DFT results

oxygen-vacancy–fluorine complex near the interface of an amorphous HfO2 film on amorphous In3GaZn2O8, 0.5 Å into the a-In3GaZn2O8 from interface 1 by DFT (r2SCAN) (remark: one site in one model; a lower structure may be missing; not checked against measurements) -> binding energy (positive if bound) relative to interstitial F 5.4 Å into the amorphous In3GaZn2O8, Fermi level at the VBM of amorphous In3GaZn2O8 2.32 eV, binding energy (positive if bound) relative to interstitial F 5.4 Å into the amorphous In3GaZn2O8, Fermi level at mid-gap of amorphous In3GaZn2O8 3.13 eV